Simulation summary

Calculations on the (11-20) surface of PtSTe [P3m1] (9.6 Å film) with r2SCAN meta-GGA (remark: doubtful: it includes the strain energy of another functional's geometry) yield a surface energy σ of 0.89 J/m^2.
With Stillinger-Weber (force field), we obtain for Cd2SSe [P-4m2] an elastic modulus C44 of 40.78 GPa, a Poisson's ratio (Hill) of 0.240, an aggregate compressional wave velocity VP of 4.447 km s⁻¹, a S-wave velocity of the polycrystalline material of 2.600 km s⁻¹ and a θD from the mean sound velocity of 288.9 K.
With PET-OMAD-S (machine-learned potential), we obtain for silver gallium telluride (AgGaTe2) [I-42d, tetragonal] a VRH shear modulus G of 17.34 GPa, a VRH Young's modulus of 46.21 GPa, an elastic modulus C11 of 61.95 GPa, an elastic modulus C12 of 39.59 GPa, an elastic modulus C13 of 38.43 GPa and an elastic modulus C33 of 57.88 GPa.
With SevenNet-0+D3(BJ) (machine-learned potential), we obtain for a neutral Se_S center in In2Ga2SSe3 [P3m1, trigonal] (under +1% of biaxial strain in the (0001) plane (on the ordered crystal's own axes), 32-atom cell, from the pure elements) a defect formation enthalpy ΔHf of 0.15 eV.